Simulation summary

Calculations on hexagonal NiYP (P6_3/mmc) with DFT (r2SCAN) yield a relative change in cell parameter a (%) for a relative volume change of 1% of 0.23 and a percent change in lattice parameter c per 1% change in volume of 0.54.

Calculations on tetragonal Al8Fe4Eu (I4/mmm) with DFT (r2SCAN) yield a relative change in cell parameter a (%) for a relative volume change of 1% of 0.33 and a percent change in lattice parameter c per 1% change in volume of 0.34.

With r²SCAN+U, we obtain for NiB4O7 (Cmcm) a relative change in cell parameter a (%) for a relative volume change of 1% of 0.24, a per cent change in b-axis length for a unit-cell volume change of 1 per cent of 0.46 and a percent change in lattice parameter c per 1% change in volume of 0.30.

Calculations on tetragonal ZnK2P2O7 (P4_2/mnm) with DFT (r2SCAN) yield a relative change in cell parameter a (%) for a relative volume change of 1% of 0.26 and a percent change in lattice parameter c per 1% change in volume of 0.48.

With DFT (r2SCAN), we obtain for tetragonal TiSb2 (I4/mcm) a relative change in cell parameter a (%) for a relative volume change of 1% of 0.27 and a percent change in lattice parameter c per 1% change in volume of 0.45.

Calculations on orthorhombic SnMgSr (Pnma) with DFT (r2SCAN) yield a relative change in cell parameter a (%) for a relative volume change of 1% of 0.32, a per cent change in b-axis length for a unit-cell volume change of 1 per cent of 0.22 and a percent change in lattice parameter c per 1% change in volume of 0.45.

Calculations on wolframite-type NbGaO4 with DFT (r2SCAN) yield a relative change in cell parameter a (%) for a relative volume change of 1% of 0.27, a per cent change in b-axis length for a unit-cell volume change of 1 per cent of 0.42 and a percent change in lattice parameter c per 1% change in volume of 0.31.

Calculations on stannite-type FeCu2GeSe4 with DFT (r2SCAN) yield a relative change in cell parameter a (%) for a relative volume change of 1% of 0.31 and a percent change in lattice parameter c per 1% change in volume of 0.38.

Calculations on C40 TiSi2 with DFT (r2SCAN) yield a relative change in cell parameter a (%) for a relative volume change of 1% of 0.36 and a percent change in lattice parameter c per 1% change in volume of 0.29.

Calculations on hexagonal Bi2Mn2Ba2O (P6_3/mmc) with r²SCAN+rVV10 yield a relative change in cell parameter a (%) for a relative volume change of 1% of 0.28 and a percent change in lattice parameter c per 1% change in volume of 0.43.

With DFT (r2SCAN), we obtain for tetragonal Ag4TeO5 (I4/m) a relative change in cell parameter a (%) for a relative volume change of 1% of 0.47 and a percent change in lattice parameter c per 1% change in volume of 0.07.

With r²SCAN+U, we obtain for rhombohedral Ni5Mg3O8 (R-3m) a relative change in cell parameter a (%) for a relative volume change of 1% of 0.33 and a percent change in lattice parameter c per 1% change in volume of 0.34.

Calculations on tetragonal Al3CuPr (I4mm) with DFT (r2SCAN) yield a relative change in cell parameter a (%) for a relative volume change of 1% of 0.33 and a percent change in lattice parameter c per 1% change in volume of 0.33.

With DFT (r2SCAN), we obtain for orthorhombic SnCa (Cmcm) a relative change in cell parameter a (%) for a relative volume change of 1% of 0.35, a per cent change in b-axis length for a unit-cell volume change of 1 per cent of 0.34 and a percent change in lattice parameter c per 1% change in volume of 0.31.

With r²SCAN+rVV10, we obtain for Pr2BC (C2/m) (remark: In frozen waves, with the same functional and other k-points, the mode nearest to the one at 300 cm⁻¹ lies at 313, so that frequency is doubtful) a relative change in cell parameter a (%) for a relative volume change of 1% of 0.59, a per cent change in b-axis length for a unit-cell volume change of 1 per cent of 0.27 and a percent change in lattice parameter c per 1% change in volume of 0.30.

Calculations on orthorhombic WNa3O4F (Pnma) with DFT (r2SCAN) yield a relative change in cell parameter a (%) for a relative volume change of 1% of 0.59, a per cent change in b-axis length for a unit-cell volume change of 1 per cent of 0.25 and a percent change in lattice parameter c per 1% change in volume of 0.17.